Within HSE06 hybrid DFT, BCCoLa (P4/nmm) (remark: doubtful: the cells may be in different spin or electronic states, so their differences needn't come from the stated change) is found to have a net magnetic moment of 0.28 μB per atom.
the Cu$_2$NiO$_3$ (1 0 0) surface (Pmmn) (5.9 Å film) was studied in r2SCAN meta-GGA (remark: not the ground state), where its net magnetic moment equals 0.48 μB per atom.
the CrPd$_4$ (0 0 1) surface (I4/m) (5.8 Å film) was studied in DFT (PBEsol) (remark: not the ground state), where its net magnetic moment equals 0.65 μB per atom.
Within HSE06 hybrid DFT, the (010) surface of MnB4 (Pnnm) (10.7 Å film) (remark: doubtful) is found to have a net magnetic moment of 0.24 μB per atom.
the Au$_2$Pd$_5$V (1 0 0) surface (I4/mmm) (7.9 Å film) was studied in DFT (PBEsol), where its net magnetic moment equals 0.07 μB per atom.
Within HSE06 hybrid DFT, Ge$_3$Ni$_2$O$_8$ (C2/m) is found to have a net magnetic moment of 0.31 μB per atom.
Within HSE06 hybrid DFT, Zr2V3IrGa2 (Imm2) is found to have a net magnetic moment of 0.76 μB per atom.
Within r2SCAN meta-GGA, the B$_4$CrTa (11$\bar{2}$0) surface (P6/mmm) (9.2 Å film) is found to have a net magnetic moment of 0.27 μB per atom.
Within r2SCAN+rVV10, CoCu$_2$Ni$_2$ (I4mm) is found to have a net magnetic moment of 0.60 μB per atom.
Within DFT-LDA, the Ni$_5$Pt$_2$ (0 0 1) surface (I4/mmm) (12.0 Å film) is found to have a net magnetic moment of 0.53 μB per atom.
BaO$_5$RhSr$_2$ (Immm) was studied in rVV10+SOC, where its net magnetic moment equals 0.00 μB per atom.
the CoPd$_3$ (1 0 0) surface (I4/mmm) (5.7 Å film) was studied in HSE06 hybrid DFT, where its net magnetic moment equals 0.79 μB per atom.
Within DFT (PBEsol), the Fe$_5$Pd$_2$Pt$_3$ (1 1 0) surface (P4/mmm) (7.6 Å film) is found to have a net magnetic moment of 1.70 μB per atom.
Within PBEsol+SOC, the MnO$_4$Ti (1 0 0) surface (I$\bar{4}$m2) (5.6 Å film) is found to have a net magnetic moment of 0.50 μB per atom.
Within HSE06 hybrid DFT, Cd$_2$FeMn$_7$Ta$_2$ (Pm) is found to have a net magnetic moment of 1.64 μB per atom.
Within DFT-LDA, CuMnRbSTe (C222$_1$) (remark: not the ground state) is found to have a net magnetic moment of 1.00 μB per atom.
the CoPd$_2$Pt$_2$ (1 1 0) surface (I4/mmm) (5.7 Å film) was studied in AM05, where its net magnetic moment equals 0.63 μB per atom.
AuNiPd$_2$ (P4/mmm) was studied in PBEsol+SOC, where its net magnetic moment equals 0.33 μB per atom.
The (110) surface of Cs2CrF6 (Fm-3m) (12.6 Å film) was studied in HLE16, where its net magnetic moment equals 0.22 μB per atom.
GeMnNi$_4$Si$_5$ (Cm) was studied in DFT (PBEsol), where its net magnetic moment equals 0.33 μB per atom.
Within r2SCAN meta-GGA, the CuNi$_3$ (1 1 0) surface (P4/mmm) (3.5 Å film) is found to have a net magnetic moment of 0.54 μB per atom.
the FeTa (1 1 0) surface (Pm$\bar{3}$m) (10.7 Å film) was studied in HISS, where its net magnetic moment equals 0.48 μB per atom.
A sheet of CoMnO$_4$ (C2/m) (2 layers) was studied in HISS, where its net magnetic moment equals 0.67 μB per atom.
Within DFT (PBEsol), Na2SrCoO4 (I-4) is found to have a net magnetic moment of 0.38 μB per atom.